{"formula": "tetragonal KLaS4", "sg": "P4/nbm, #125", "xc": "r2SCAN+rVV10 shifted to the HSE06 gap", "refractive index at 589 nm (across c)": 2.53, "refractive index at 589 nm (along c)": 2.17}
{"formula": "monoclinic AgMo2O2(PO4)(P2O7)", "sg": "P21/c, #14", "xc": "r2SCAN+U shifted to the HSE06 gap", "refractive index at 589 nm (at 4° from a)": 1.86, "refractive index at 589 nm (nearly perpendicular to the ab plane)": 1.96, "refractive index at 589 nm (along b)": 1.97}
{"formula": "rhombohedral RbBiTe2", "sg": "R-3m, #166", "xc": "r2SCAN+rVV10 shifted to the HSE06 gap", "refractive index at 589 nm (across c)": 5.07, "refractive index at 589 nm (along c)": 3.70}
{"formula": "β-NaTiP2O7", "xc": "r2SCAN+U shifted to the HSE06 gap", "refractive index at 589 nm (at 3° from a)": 1.66, "refractive index at 589 nm (along b)": 1.69, "refractive index at 589 nm (nearly perpendicular to the ab plane)": 1.69}
{"formula": "monoclinic Na2TiO2F", "sg": "C2/m, #12", "xc": "r2SCAN+U shifted to the HSE06 gap", "refractive index at 589 nm (at 8° from c)": 1.72, "refractive index at 589 nm (nearly perpendicular to the bc plane)": 1.90, "refractive index at 589 nm (along b)": 1.97}
{"formula": "monoclinic C3H5N7O2", "sg": "Cc, #9", "xc": "r2SCAN+rVV10 shifted to the HSE06 gap", "refractive index at 589 nm (at 28° from a)": 1.49, "refractive index at 589 nm (along b)": 1.90, "refractive index at 589 nm (at 16° from c)": 1.96}
{"formula": "LiHI", "sg": "C2/m", "xc": "r2SCAN shifted to the HSE06 gap + SOC", "refractive index at 589 nm (at 24° from c)": 1.72, "refractive index at 589 nm (along b)": 1.74, "refractive index at 589 nm (at 24° from a)": 1.76}
{"formula": "orthorhombic SrCu2GeSe4", "sg": "Pmn21, #31", "xc": "r2SCAN+rVV10 shifted to the HSE06 gap", "refractive index at 589 nm (along a)": 3.19, "refractive index at 589 nm (along b)": 3.10, "refractive index at 589 nm (along c)": 3.42}
{"formula": "monoclinic Rb3HoY2Se6", "sg": "C2/m, #12", "xc": "r2SCAN+rVV10 shifted to the HSE06 gap", "refractive index at 589 nm (perpendicular to the ab plane)": 2.30, "refractive index at 589 nm (along a)": 2.43, "refractive index at 589 nm (along b)": 2.43}
{"formula": "monoclinic Ba2P7Br", "sg": "P21/m, #11", "xc": "r2SCAN+rVV10 shifted to the HSE06 gap", "refractive index at 589 nm (at 14° from c)": 2.85, "refractive index at 589 nm (at 19° from a)": 2.90, "refractive index at 589 nm (along b)": 2.94}
{"formula": "triclinic C13H18N4O2", "sg": "P-1, #2", "xc": "r2SCAN+rVV10 shifted to the HSE06 gap", "refractive index at 589 nm (at 12° from b)": 1.57, "refractive index at 589 nm (nearly perpendicular to the ab plane)": 1.73, "refractive index at 589 nm (at 26° from a)": 1.89}
{"formula": "monoclinic Cu2HfS3", "sg": "P21/m, #11", "xc": "r2SCAN shifted to the HSE06 gap", "refractive index at 589 nm (along b)": 3.25, "refractive index at 589 nm (at 9° from c)": 3.27, "refractive index at 589 nm (nearly perpendicular to the bc plane)": 3.32}